First-principles data

Cd2Hg3Se3Te2 [R3m] / Stillinger-Weber (force field) / bulk modulus 47 GPa
MgCdSe2 [P3m1], on the lattice of MgZnSe2 / vdW-DF2 / bulk modulus 61 GPa
InB3N4 [P-43m] / r2SCAN+D4 / bulk modulus 283 GPa
ordered Hf0.5Zr0.5ReSi [P-62m] / SevenNet-0 (machine-learned potential) / bulk modulus 199 GPa
ordered InP0.5As0.25Sb0.25 [P-42m] / SevenNet-0 (machine-learned potential) / bulk modulus 44 GPa
NaLiTaO2 [Cm] / PET-OMat-S (machine-learned potential) / bulk modulus 80 GPa
Fe3CdSn [R3m] / PET-OMat-S (machine-learned potential) / bulk modulus 89 GPa
TiAlO3 [R3c] / PET-OMat-S (machine-learned potential) / bulk modulus 192 GPa
zinc-blende Si0.5Ge0.5 / PBEsol / bulk modulus 81 GPa
Cd [R-3m] / optB88-vdW / bulk modulus 48 GPa; vs experiment: Cd (hcp, P63/mmc): bulk modulus 49 GPa
SrMn2SbBi [P3m1] / MACE-MPA-0 (machine-learned potential) / bulk modulus 37 GPa
Sc5GaN6 [P-6m2] / PET-OMAD-S (machine-learned potential) / bulk modulus 166 GPa